Computed values

Hf7 N2 O11 (P1) was studied in r2SCAN+rVV10, where its density ρ equals 10.63 g/cc, its energy relative to competing phases equals 46 meV per atom and its energy of cohesion equals 7.87 eV/atom.
Cd1 Cu1 La4 Mg2 (P4/mmm) was studied in r2SCAN, where its magnetization M equals 0.07 μ_B/atom.
Fe1 Sc2 Si2 (C2/m) was studied in r2SCAN, where its density ρ equals 4.09 g/cc and its N(EF) equals 0.67 per eV per atom.
Cu3 Mn4 O12 Th1 (Im-3) was studied in r2SCAN, where its density ρ equals 7.02 g/cc, its energy of cohesion equals 5.23 eV/atom and its N(EF) equals 0.21 per eV per atom.
Within r2SCAN, Ti6FeSb (P42/mnm) is found to have an E_form of -0.18 eV/atom.
I1 Ir1 Se1 (Pmmn) was studied in r2SCAN+rVV10, where its cell volume per atom equals 26.4 Å³ per atom.
Within r2SCAN+rVV10, MnCrO3(OH) (P21) is found to have a max. atomic moment of 2.38 Bohr magnetons, a spontaneous magnetization of 0.00 T and an energy change from FM to the most stable non-FM ordering of -39 meV per magnetic atom.
Ni1 P2 Rb2 (Cmcm) was studied in HSE06 with spin-orbit coupling, where its computed band-gap energy equals 1.90 eV.
Within r2SCAN, F6 Na1 Rb1 Zr1 (Immm) is found to have a computed minimum direct band gap of 7.14 eV.
Within optB86b-vdW, P2 S1 Sn1 (Pmn2₁) is found to have an E_form of -0.21 eV/atom.
Within r2SCAN+rVV10, Cu2 S4 Ti1 Tl2 (P4₂/mcm) is found to have a density ρ of 6.08 g/cc, an energy relative to competing phases of -39 meV per atom and an energy of cohesion of 4.18 eV/atom.
Within a study of an altermagnet's splitting in HSE06 (with r2SCAN+U+rVV10's k-mesh correction), CoBrCl (I212121) is found to have a mean AM spin splitting at the HSE06 level of 0.072 eV.
Within r2SCAN, ordered In₀.₅Ga₁.₅Te₃ (Cm) is found to have a cell volume per atom of 38.3 Å³ per atom.
Within r2SCAN, Ag2 Al1 B1 S4 (P222₁) is found to have an E_form of -0.60 eV/atom.
beryllium tetrafluoroborate (I-42d) was studied in r2SCAN, where its cell volume per atom equals 15.0 Å³ per atom.
Within r2SCAN, Ga3 Hf3 U2 (P6₃/mcm) is found to have a max. atomic moment of 1.90 Bohr magnetons, a spontaneous magnetization of 0.00 T, an absolute value of the spin polarization at EF of 0.0 % and an energy change from FM to the most stable non-FM ordering of -12 meV per magnetic atom.
Au4 S3 Tl2 (Pmmn) was studied in r2SCAN, where its density ρ equals 9.69 g/cc, its energy relative to competing phases equals -60 meV per atom and its energy of cohesion equals 3.28 eV/atom.
Cu4 Gd1 Mg1 (F-43m) was studied in r2SCAN, where its magnetization M equals 0.00 μ_B/atom.
Within r2SCAN+rVV10, RhTe (R-3m) is found to have a magnetization M of 0.00 μ_B/atom.
Li4SnS4 (Fmm2) was studied in PBEsol, where its magnetization M equals 0.00 μ_B/atom.
Within PBE, LiBe2AlS4 (Pmn21) is found to have an E_form of -1.14 eV/atom.
Ni1 O6 Pt1 Rh2 (R3) was studied in the learned potential PET-OMATPES, at its own relaxed structure and not DFT's, where its volume after relaxation with a machine learning potential equals 10.53 Å³ per atom, its E_f (MLIP energies, MLIP-relaxed geometries) equals -0.834 eV/atom and its ΔE_MLIP vs. competing phases (all phases MLIP-relaxed) equals 86 meV per atom.
Within r2SCAN, Li3Mg3Cu2 (I-4m2) is found to have a cell volume per atom of 17.1 Å³ per atom.
Within r2SCAN, Ge1 Ti1 V1 (P4/nmm) is found to have a magnetization M of 0.00 μ_B/atom.